NbWO5 (space group Amm2, #38); DFT-PBEsol; DOS within ~0.2 eV of EF 0.542 states/eV per atom
Cu3Sn (space group P6_3/mmc, #194); BEEF-vdW (remark: doubtful); DOS within ~0.2 eV of EF 0.295 states/eV per atom
1T-TiTe2 (space group P-3m1), +4.5% shear strain between [1-100] and [11-20]; HISS; DOS within ~0.2 eV of EF 0.248 states/eV per atom; Fermi velocity averaged over the Fermi surface 4.377 10⁵ m/s
Ti4BN3 (space group R-3m, #166); DFT-r2SCAN; DOS within ~0.2 eV of EF 0.316 states/eV per atom
CaTaIr (space group P4/nmm, #129), using the CaHfIr cell parameters; DFT (LDA); DOS within ~0.2 eV of EF 0.664 states/eV per atom
MoCuAl4 (space group I4/mmm, #139); OFR2; DOS within ~0.2 eV of EF 0.157 states/eV per atom
MoIr (space group P4/mmm, #123), using the VIr cell parameters; HSEsol; DOS within ~0.2 eV of EF 0.318 states/eV per atom; Fermi velocity averaged over the Fermi surface 10.44 10⁵ m/s
BaMgIn3 (space group I-4m2, #119); M06-SX; DOS within ~0.2 eV of EF 0.231 states/eV per atom
VW2 (space group I4/mmm, #139); r2SCAN+SOC; DOS within ~0.2 eV of EF 0.453 states/eV per atom; Fermi velocity averaged over the Fermi surface 6.429 10⁵ m/s
ZrSn2Se4Te2 (space group P3m1, #156); rVV10; DOS within ~0.2 eV of EF 0.238 states/eV per atom; polycrystalline shear modulus in the Voigt-Reuss-Hill approximation 13.23 GPa; modulus of elasticity (Hill average) 34.93 GPa; c11 76.98 GPa; c12 27.15 GPa; c13 18.25 GPa
AgAl7 (space group P-1, #2); DFT-HSE06; DOS within ~0.2 eV of EF 0.339 states/eV per atom
zirconium mononitride (space group R3m, #160); r2SCAN-L; DOS within ~0.2 eV of EF 0.114 states/eV per atom
In4N2PSb (space group Cm, #8); r2SCAN+SOC; DOS within ~0.2 eV of EF 0.153 states/eV per atom
LiRh2NiC (space group P4/mmm, #123); DFT-PBEsol; DOS within ~0.2 eV of EF 0.830 states/eV per atom; polycrystalline shear modulus in the Voigt-Reuss-Hill approximation 93.35 GPa; modulus of elasticity (Hill average) 242.6 GPa; c11 444.0 GPa; c12 111.7 GPa; c13 91.17 GPa
TiTa2B4 (space group Immm); DFT-PBEsol; DOS within ~0.2 eV of EF 0.183 states/eV per atom; polycrystalline shear modulus in the Voigt-Reuss-Hill approximation 237.9 GPa; modulus of elasticity (Hill average) 559.9 GPa; Poisson's ratio from the Hill-averaged bulk and shear moduli 0.177; longitudinal wave velocity of the polycrystalline aggregate 7.493 km/s; polycrystalline transverse sound velocity 4.695 km/s
HfTiSe2Te2 (space group P-3m1, #164), +1.5% uniaxial deformation along [11-20]; BEEF-vdW; DOS within ~0.2 eV of EF 0.486 states/eV per atom; energy relative to the unstrained structure 1.198 meV per atom; uniaxial stress (tension positive) 1.086 GPa
Nb2CuCS2 (space group P3m1, #156), ε_biax = -1.5% in the (11-20) plane; TM; DOS within ~0.2 eV of EF 0.261 states/eV per atom
LaRu2B2 (space group I4/mmm, #139); rMS-RPBEl; DOS within ~0.2 eV of EF 0.476 states/eV per atom
ScTi3 (space group Cmcm); DFT-PBEsol; DOS within ~0.2 eV of EF 0.875 states/eV per atom; polycrystalline shear modulus in the Voigt-Reuss-Hill approximation 52.50 GPa; modulus of elasticity (Hill average) 133.7 GPa; Poisson's ratio from the Hill-averaged bulk and shear moduli 0.273; longitudinal wave velocity of the polycrystalline aggregate 6.238 km/s; polycrystalline transverse sound velocity 3.484 km/s
Ti2AgB2 (space group Cmmm); DFT-PBEsol; DOS within ~0.2 eV of EF 0.475 states/eV per atom
Ti3Se2S4 (space group C2/m, #12), at 2 gigapascals; rVV10; DOS within ~0.2 eV of EF 0.238 states/eV per atom
ZrSn2Ga (space group I4/mmm); DFT-r2SCAN; DOS within ~0.2 eV of EF 0.669 states/eV per atom; Fermi velocity averaged over the Fermi surface 4.688 10⁵ m/s
Ta3Ge2Si4 (space group C222, #21); OFR2; DOS within ~0.2 eV of EF 0.353 states/eV per atom
CaYCuAl (space group F-43m, #216); r2SCAN+rVV10; DOS within ~0.2 eV of EF 0.542 states/eV per atom; Fermi velocity averaged over the Fermi surface 5.260 10⁵ m/s